Calculated properties

[r2SCAN] C in +3% strained Si(001) in the presence of Bi (Δμ = −0.2 eV): surface free energy γ_s = 0.622 J/m², critical Δμ for surface clearing = -1.07 eV, distance to the nearest phase boundary = 0.68 eV, energy of the segregated relative to the unsegregated state = -0.0575 eV